First-principles data

Formula  Functional  Remark  Result
Er on Ga2AsSb(110)  r²SCAN with HSE06 band edges  this method failed a lab check: a barrier's change between two contacts on one III–V crystal; this method failed a lab check: a barrier's change between two nitrides or other such compounds on Si or Ge; 4f levels left out  electron barrier 0.05 eV; hole barrier 0.37 eV
InAs/InAs0.375P0.625 on GaAs0.375Sb0.625(001)  HSE06 + SOC  -  electron barrier from the first layer into the second 0.296 eV; hole barrier from the first layer into the second 0.330 eV; computed first layer's gap 0.319 eV; computed second layer's gap 0.945 eV